Within GGA-PBEsol, the point defect Mn_Ca in CaGe2O5 (space group Pbam) (1 in every 4 substituted) is found to have a total magnetic moment per cell of 5 μB and a largest local spin magnetic moment μ_spin of 4.358 μB.